DFT results

SiO₂/Si₀.₇₅Ge₀.₂₅(110) interface with the Si₀.₇₅Ge₀.₂₅ strained to Si, Si dangling bond (backed by three Si, a centre of the Pb family) near the interface, 0.7 Å into the Si0.75Ge0.25 from interface 2, total charge 0, reaction: Si-H + H2O → Si-OH + H2
functional: r2SCAN+rVV10
remark: one path at one site in one model; the bonds that change differ from those named; the products have a lower arrangement; not checked against measurements
final-state energy relative to the isolated neutral passivated site and gas-phase H₂O: 0.55 eV

dangling bond on an As atom bonded to one Al, one Ga and one In, near the interface of Al₂O₃ with As-terminated In₀.₅Ga₀.₅As(001), 1.1 Å into the In0.5Ga0.5As from interface 1, the upper As-terminated (001) face of In0.5Ga0.5As against Al2O3, total charge 0, reaction: As-H + H2O → As-OH + H2
functional: r²SCAN
remark: one path at one site in one model; an end point may not be fully relaxed; may include a change elsewhere in the stack; the path dips below its end; not checked against measurements
final-state energy relative to the isolated neutral passivated site and gas-phase H₂O: 1.22 eV